Simulation summary

Compound & Theory & Relative coherence contribution to the lattice thermal conductivity at 300 K (BTE, HSE06) [%] & Mean relative phonon linewidth at 300 K (HSE06) [%] \\
\hline
ilmenite-type SnMnO₃ & Boltzmann equation in the hybrid HSE06 & 3.94 & 2.1 \\